DFT results

At the r2SCAN level, Ir9 La1 Y2 (R-3m) shows an optical reflectivity R at 450 nm of 59 %, an optical reflectivity R at 550 nm of 65 %, an optical reflectivity R at 633 nm of 67 % and an optical reflectivity R at 650 nm of 68 %.
At the r2SCAN level, CaHf3Zr2N6 (C2/m) shows a λ at the reflectance dip of 410 nm and a dip reflectance of 15 %.
At the r2SCAN level, Ir2 Nb1 Ni1 (P4/mmm) shows a plasma energy of 4.27 eV, a root-mean-square Fermi velocity of 5.21 ×10⁵ m/s, a ρ·λ of 15.4 ×10⁻¹⁶ Ω m², a minimum plasma energy ħω_p of 3.78 eV, a maximum plasma energy ħω_p of 4.49 eV and a ρλ product along the best axis of 13.9 ×10⁻¹⁶ Ω m².
At the r²SCAN+rVV10 level, RbLiNpCl5 (C2/c) shows a closest Li–Cl contact distance of 2.35 Å, a closest Np–Cl contact distance of 2.73 Å and a closest Rb–Cl contact distance of 3.20 Å.
According to r²SCAN shifted to the HSE06 gap + SOC, B2 Pb2 S5 (P4<sub>1</sub>2<sub>1</sub>2) has a n(0) of 2.86, a high-frequency dielectric constant ε<sub>∞</sub> of 8.19, an index of refraction n for 589 nm light of 3.30, an optical birefringence (λ → ∞) of 0.092, a double refraction for 589 nm light of 0.171 and a direct optical absorption onset E<sub>onset</sub> at 1 μm⁻¹ of 2.18 eV.
According to r2SCAN, Fe2 Mn1 (I4/mmm) has a L* value of 84, a CIELAB a* (+ red, − green) of 0.00, a CIE 1976 b* coordinate of 5 and a metric chroma C*<sub>ab</sub> of 5.
At the r2SCAN level, Cs2 F6 Np1 (P-3m1) shows a ΔE<sub>f</sub> of -3.62 eV atom⁻¹.
According to r²SCAN+rVV10, Ba1 Sb1 Sn2 Sr1 (Imm2) has a L* value of 69, a CIELAB a* (+ red, − green) of 0.00, a CIE 1976 b* coordinate of 2 and a metric chroma C*<sub>ab</sub> of 2.
At the HSE06 level, Cl12 Li1 V5 (C2/m) shows a calculated band gap of 0.91 eV.
According to r2SCAN, O9 Rb1 S2 V1 (P2<sub>1</sub>2<sub>1</sub>2<sub>1</sub>) has an electron effective mass along a of 0.89 mₑ.
According to r2SCAN, Ag1 O2 Rh1 (P6<sub>3</sub>/mmc) has a hole effective mass in the ab plane of 2.9 mₑ and a m*<sub>h</sub>,∥c of 2.2 mₑ.
At the HSE06 level, F5 Te1 Tl1 (Pnma) shows a calculated band gap of 5.78 eV.
According to r2SCAN, Ta5CrMn4 (P4/mmm) has a mean net atomic charge of Ta from Bader analysis of 0.65 e, a mean net atomic charge of Cr from Bader analysis of -0.29 e and a mean net atomic charge of Mn from Bader analysis of -0.74 e.
According to r2SCAN, Ca1 Na3 Pu2 S6 (C2/m) has a closest Pu–S contact distance of 2.74 Å, a closest Ca–S contact distance of 2.84 Å and a closest Na–S contact distance of 2.88 Å.
According to r2SCAN, Ba1 Ga2 Mg1 Pd1 (Imm2) has a mean net atomic charge of Ba from Bader analysis of 1.21 e, a mean net atomic charge of Mg from Bader analysis of 1.44 e, a mean net atomic charge of Pd from Bader analysis of -1.36 e and a mean net atomic charge of Ga from Bader analysis of -0.65 e.
According to r²SCAN+rVV10, Al2 Bi4 Sr3 (C2/c) has an average electron effective mass of 0.32 mₑ.
At the r2SCAN level, Mn2 Ta3 Ti1 (P4/mmm) shows a plasma energy of 4.74 eV, a root-mean-square Fermi velocity of 4.75 ×10⁵ m/s, a ρ·λ of 10.6 ×10⁻¹⁶ Ω m², a minimum plasma energy ħω_p of 3.29 eV, a maximum plasma energy ħω_p of 5.31 eV and a ρλ product along the best axis of 8.41 ×10⁻¹⁶ Ω m².
At the r²SCAN+rVV10 level, Br6 Ga1 Na1 Pb2 (R3) shows a calculated smallest direct gap including spin–orbit coupling (SOC) of 1.99 eV.
At the r2SCAN level, La2 Mn1 Rh2 (Immm) shows a net magnetic moment μ of 0.00 μB per atom.
According to r²SCAN+rVV10, silver tricyanomethanide (AgC<sub>4</sub>N<sub>3</sub>) (Ima2) has a C11 of 56.5 GPa, a C12 of 22.1 GPa, a C13 of 50.8 GPa, a C22 of 21.4 GPa, a C23 of 23.6 GPa and a C33 of 65.0 GPa.
According to r²SCAN+rVV10, Sb8 Te9 (R-3m) has a C11 of 79.0 GPa, a C12 of 21.7 GPa, a C13 of 21.3 GPa, a C33 of 34.1 GPa, a C44 of 24.8 GPa and a C14 of -13.0 GPa.
At the r2SCAN level, Eu1 O9 Si3 Zr1 (P-6c2) shows a mean net atomic charge of Eu from Bader analysis of 1.71 e, a mean net atomic charge of Zr from Bader analysis of 2.77 e, a mean net atomic charge of Si from Bader analysis of 3.33 e and a mean net atomic charge of O from Bader analysis of -1.61 e.
According to r²SCAN + SOC, C13H13NO2 (P21) has a valence-band spin splitting of 0.00 meV and a SOC-induced conduction-band spin splitting of 0.00 meV.
At the r2SCAN level, Al1 Zn1 (R-3m) shows an Al quadrupolar coupling constant C<sub>Q</sub> (absolute value) of 0.883 MHz and a highest Al NQR frequency of 0.265 MHz.